First-principles data

Compound & Space group & Functional & D(E$_F$) [per eV per atom] & Bare electronic specific heat coefficient γ [mJ/(mol K²)] \\
\hline
monoclinic Ce$_2$PbNa$_3$S$_6$ & C2/m & r²SCAN & 0.88 & 24.7 \\